Within B3LYP-D3(BJ) energies with OrbMol vibrations in transition-state theory and a hole-coating simulation, bis(dimethylamido)germanium(IV) dihydride (120 °C) is found to have a log10 of the slower surface's coated share of -7.70.
Within B3LYP-D3(BJ) energies with OrbMol vibrations in transition-state theory and a hole-coating simulation, SiMe(NMe2)3, 350 °C is found to have a log10 of the slower surface's coated share of -7.84.
GeH3(NCCCC), 150 °C was studied in B3LYP-D3(BJ) energies with OrbMol vibrations in transition-state theory and a hole-coating simulation, where its log10 of the slower surface's coated share equals -8.84.